According to r²SCAN+rVV10, AgHg2InSe4 [I-42m] has an Ag 4d orbital occupancy per atom of 9.8, a mean energy of the filled silver 4d states measured from the Fermi level of -3.25 eV, a Hg 5d orbital occupancy per atom of 10, a mean energy of the filled mercury 5d states measured from the Fermi level of -6.75 eV, an In 5s orbital occupancy per atom of 1.0 and a mean energy of the filled indium 5s states measured from the Fermi level of -6.50 eV.